Task: estimate the HSE06 ΔSCF on r²SCAN geometries result for an In atom (with a share of the trapped electrons; neighbours O at 2.09, 2.10, 2.10 and 2.32 Å; nearest metal In at 3.02 Å; 2.13 Å from the defect) at an O vacancy holding one H (charge -1; as H on metal; the missing O was bonded to 2 In and 1 Ga; nearest metals In at 1.6 Å, In at 2.1 Å, Ga at 2.4 Å, Zn at 3.6 Å and In at 3.9 Å) in amorphous In-Ga-Zn oxide (In:Ga:Zn = 10:1:1) (remark: not checked against measurements; a learned potential made the glass; it may ionize in a larger cell; metals trap two of the electrons, and in HSE06 such forms are almost never as stable as charge +1; without the cell's charged background, about 0.2 eV higher per unit of positive charge).
Answer: core-level In 3d binding-energy shift (relative to its element's mean in the defect-free film) -0.29 eV

Task: estimate the HSE06 ΔSCF on r²SCAN geometries result for an In atom (neighbours O at 2.15, 2.17, 2.19, 2.40 and 2.59 Å; H at 1.71 Å; nearest metal Zn at 3.00 Å; 1.71 Å from the defect) at an O vacancy holding one H (charge -1; as H on metal; the missing O was bonded to 1 In and 2 Ga; nearest metals Ga at 1.7 Å, Ga at 1.8 Å, In at 2.4 Å, Zn at 2.8 Å and Zn at 3.2 Å) in non-crystalline InGaZnO4 (remark: not checked against measurements; a learned potential made the glass; metals trap two of the electrons, and in HSE06 such forms are almost never as stable as charge +1; without the cell's charged background, about 0.2 eV higher per unit of positive charge).
Answer: core-level In 3d binding-energy shift (relative to its element's mean in the defect-free film) -0.29 eV